{"compound": "NaBiS₂", "space_group": "Cmmm", "method": "DFT (PBEsol)", "remark": "doubtful", "hole eff. mass (directional harmonic avg.) [m_e]": 1.097}
{"compound": "K₂Au₂TiSe₄", "space_group": "C222", "method": "rSCAN", "effective mass of electrons [m_e]": 0.48}
{"compound": "TiCoSi", "space_group": "P6̄2m", "system": "+2.25% [112̄0]/[0001] shear strain", "method": "vdW-DF-cx", "N(E) within ~0.2 eV of EF [states/eV per atom]": 0.716}
{"compound": "Cs4RbAuO2Se", "space_group": "P4/mmm", "method": "TASK", "effective mass of electrons [m_e]": 1.02}